Crystal, Space group, Method, Result, expt.
R-Nb2O5, -, "an independent-particle absorption spectrum (r2SCAN, shifted to HSE06's gap)", birefringence at 589 nm 0.202; refractive index at 589 nm 2.18; calculated height of the onset of absorption above the band gap 0.89 eV, "Nb2O5 (B, C2/c): refractive index 2.64 (at 632.8 nm)"
LiTi2O4, Imm2, PBEsol, net magnetic moment 0.00 μB per atom, -